DFT results

| crystal | symmetry | theory | result |
|---|---|---|---|
| monoclinic strontium acetylide | - | at 0 K, the Pockels tensor | largest clamped electro-optic coefficient 0.00 pm/V; largest clamped electro-optic figure of merit n³r/ε with ε along the field 0.00 pm/V; clamped (n³r)_max 0.0 pm/V |
| silicon(IV) oxide | No. 122 | at 0 K, r²SCAN | largest clamped electro-optic coefficient 0.58 pm/V; clamped (n³r)_max 1.8 pm/V; largest clamped electro-optic figure of merit n³r/ε with ε along the field 0.49 pm/V |
| Li2CdGeTe4 | I-4 | at 0 K, r²SCAN+rVV10 | largest clamped electro-optic coefficient 8.11 pm/V; maximum clamped electro-optic figure of merit n³r 142.4 pm/V; best-direction ratio of clamped n³r to the dielectric constant along the field 15.60 pm/V |
| Ba4Ti3SnO12 | R3m | at 0 K, r²SCAN+rVV10 | largest clamped electro-optic coefficient 15.79 pm/V; clamped (n³r)_max 169.2 pm/V; largest clamped electro-optic figure of merit n³r/ε with ε along the field 6.63 pm/V |
| ε-oxovanadium(V) phosphate | No. 9 | at 0 K, r²SCAN | largest clamped electro-optic coefficient 10.63 pm/V; clamped (n³r)_max 88.8 pm/V; largest clamped electro-optic figure of merit n³r/ε with ε along the field 7.67 pm/V |
| SrSb2O2(CO3)2 | Ccc2 | at 0 K, r²SCAN | largest clamped electro-optic coefficient 9.18 pm/V; clamped (n³r)_max 61.9 pm/V; largest clamped electro-optic figure of merit n³r/ε with ε along the field 6.39 pm/V |
| silver pertechnetate | No. 31 | at 0 K, PBEsol | largest clamped electro-optic coefficient 8.87 pm/V; maximum clamped electro-optic figure of merit n³r 94.4 pm/V; largest clamped electro-optic figure of merit n³r/ε with ε along the field 13.17 pm/V |
| WPO4N | No. 9 | at 0 K, r²SCAN | largest clamped electro-optic coefficient 13.49 pm/V; clamped (n³r)_max 130.4 pm/V; largest clamped electro-optic figure of merit n³r/ε with ε along the field 13.73 pm/V |
| BeVO2(PO4) | P1 | at 0 K, LDA | largest clamped electro-optic coefficient 8.04 pm/V; maximum clamped electro-optic figure of merit n³r 50.5 pm/V; largest clamped electro-optic figure of merit n³r/ε with ε along the field 7.81 pm/V |
| fresnoite-type barium titanium germanate | No. 100 | at 0 K, r²SCAN | largest clamped electro-optic coefficient 6.04 pm/V; clamped (n³r)_max 35.6 pm/V; largest clamped electro-optic figure of merit n³r/ε with ε along the field 2.04 pm/V |
| Tl4BSe3Cl | No. 160 | at 0 K, r²SCAN | largest clamped electro-optic coefficient 16.24 pm/V; clamped (n³r)_max 280.9 pm/V; largest clamped electro-optic figure of merit n³r/ε with ε along the field 10.28 pm/V |
| PbSrGeSe4 | No. 40 | at 0 K, r²SCAN+rVV10 | largest clamped electro-optic coefficient 14.95 pm/V; clamped (n³r)_max 281.0 pm/V; largest clamped electro-optic figure of merit n³r/ε with ε along the field 15.91 pm/V |
| TlZn2(BO3)Br2 | R3 | at 0 K, r²SCAN | largest clamped electro-optic coefficient 12.63 pm/V; clamped (n³r)_max 66.0 pm/V; largest clamped electro-optic figure of merit n³r/ε with ε along the field 9.49 pm/V |
| α-calcium tetrahydroborate | No. 70 | at 0 K, the Pockels tensor | largest clamped electro-optic coefficient 0.00 pm/V; largest clamped electro-optic figure of merit n³r/ε with ε along the field 0.00 pm/V; clamped (n³r)_max 0.0 pm/V |
| PbSnO3 | R3c | at 0 K, PBE | largest clamped electro-optic coefficient 8.89 pm/V; maximum clamped electro-optic figure of merit n³r 135.4 pm/V; largest clamped electro-optic figure of merit n³r/ε with ε along the field 3.06 pm/V |
| WCsO3F | No. 8 | at 0 K, r²SCAN | largest clamped electro-optic coefficient 38.32 pm/V; clamped (n³r)_max 297.3 pm/V; largest clamped electro-optic figure of merit n³r/ε with ε along the field 16.70 pm/V |
| Au2Bi4O9 | No. 114 | at 0 K, r²SCAN+rVV10 | largest clamped electro-optic coefficient 1.67 pm/V; maximum clamped electro-optic figure of merit n³r 29.2 pm/V; best-direction ratio of clamped n³r to the dielectric constant along the field 1.19 pm/V |
| ordered In1.5Al0.5Se3 | No. 8 | at 0 K, r²SCAN+rVV10 | largest clamped electro-optic coefficient 8.08 pm/V; maximum clamped electro-optic figure of merit n³r 145.2 pm/V; best-direction ratio of clamped n³r to the dielectric constant along the field 13.73 pm/V |
| K4S3Cl2 | No. 36 | at 0 K, r²SCAN+rVV10 | largest clamped electro-optic coefficient 11.75 pm/V; maximum clamped electro-optic figure of merit n³r 66.3 pm/V; best-direction ratio of clamped n³r to the dielectric constant along the field 11.21 pm/V |
| KNaTi2O5 | Cm | at 0 K, r²SCAN | largest clamped electro-optic coefficient 1.31 pm/V; maximum clamped electro-optic figure of merit n³r 9.0 pm/V; best-direction ratio of clamped n³r to the dielectric constant along the field 1.08 pm/V |
| KAsS2 | Cc | at 0 K, r²SCAN+rVV10 | largest clamped electro-optic coefficient 7.37 pm/V; maximum clamped electro-optic figure of merit n³r 56.3 pm/V; best-direction ratio of clamped n³r to the dielectric constant along the field 6.90 pm/V |
| GaAl(PO4)2 | C2 | at 0 K, r²SCAN | largest clamped electro-optic coefficient 0.81 pm/V; largest clamped electro-optic figure of merit n³r/ε with ε along the field 0.66 pm/V; clamped (n³r)_max 2.9 pm/V |
| lithium calcium germanate | No. 121 | at 0 K, r²SCAN | largest clamped electro-optic coefficient 1.25 pm/V; clamped (n³r)_max 6.9 pm/V; largest clamped electro-optic figure of merit n³r/ε with ε along the field 0.57 pm/V |
| WB2O6 | Cm | at 0 K, r²SCAN | largest clamped electro-optic coefficient 12.22 pm/V; maximum clamped electro-optic figure of merit n³r 56.9 pm/V; best-direction ratio of clamped n³r to the dielectric constant along the field 11.60 pm/V |
| SrReN3 | Cc | at 0 K, r²SCAN | largest clamped electro-optic coefficient 6.01 pm/V; maximum clamped electro-optic figure of merit n³r 64.4 pm/V; largest clamped electro-optic figure of merit n³r/ε with ε along the field 6.93 pm/V |
| Mo3O12B2 | No. 157 | at 0 K, r²SCAN | largest clamped electro-optic coefficient 9.98 pm/V; maximum clamped electro-optic figure of merit n³r 82.2 pm/V; best-direction ratio of clamped n³r to the dielectric constant along the field 8.97 pm/V |
| RhBaNaH6 | No. 216 | at 0 K, r²SCAN | largest clamped electro-optic coefficient 2.96 pm/V; best-direction ratio of clamped n³r to the dielectric constant along the field 2.08 pm/V; maximum clamped electro-optic figure of merit n³r 19.8 pm/V |
| NbNaSiO5 | No. 9 | at 0 K, r²SCAN | largest clamped electro-optic coefficient 40.68 pm/V; clamped (n³r)_max 331.7 pm/V; largest clamped electro-optic figure of merit n³r/ε with ε along the field 11.34 pm/V |
| GaMgCl3 | No. 160 | at 0 K, r²SCAN+rVV10 | largest clamped electro-optic coefficient 16.22 pm/V; clamped (n³r)_max 103.4 pm/V; largest clamped electro-optic figure of merit n³r/ε with ε along the field 6.24 pm/V |
| HgAg2I2Br2 | No. 5 | at 0 K, r²SCAN | largest clamped electro-optic coefficient 16.41 pm/V; clamped (n³r)_max 153.0 pm/V; largest clamped electro-optic figure of merit n³r/ε with ε along the field 17.21 pm/V |
| sodium aluminium hydride | No. 36 | at 0 K, r²SCAN | largest clamped electro-optic coefficient 2.48 pm/V; maximum clamped electro-optic figure of merit n³r 15.7 pm/V; best-direction ratio of clamped n³r to the dielectric constant along the field 1.60 pm/V |
| Au2O(SeO3)2 | Pba2 | at 0 K, r²SCAN+rVV10 | largest clamped electro-optic coefficient 1.57 pm/V; maximum clamped electro-optic figure of merit n³r 15.3 pm/V; best-direction ratio of clamped n³r to the dielectric constant along the field 2.86 pm/V |